Task: estimate the r2SCAN+U result for Ca2CrVO7 (space group Cm, No. 8).
Answer: total magnetic moment per atom 0.09 Bohr magnetons per atom

Q: What does r2SCAN+rVV10 give for Rb2NaCu2Br6 (space group C2/m, No. 12)?
A: The total magnetic moment per atom is 0.09 Bohr magnetons per atom.

Q: What does r2SCAN+U+rVV10 give for Cs2NaVBr6 (space group Fm-3m, No. 225)?
A: The total magnetic moment per atom is 0.20 Bohr magnetons per atom.

Task: estimate the DFT-r2SCAN result for LaCoRu2B2 (space group Cmmm, No. 65).
Answer: total magnetic moment per atom 0.00 Bohr magnetons per atom